| Formula | System | Theory | Remark | Average N–host bond length for N in the top layer [angstrom] |
|---|---|---|---|---|
| clean Si(001)-(2×1) surface, ε_xx = ε_yy = +3.0% | reaction N (adatom) + Si (top layer) → N (top layer) + Si (adatom) (incorporation of an adatom), 2.51 nm² surface cell | r2SCAN+rVV10 | a bare dimer is flat rather than buckled in some state; its electronic state is in doubt; on this stretched face a flat dimer may be lower | 1.83 |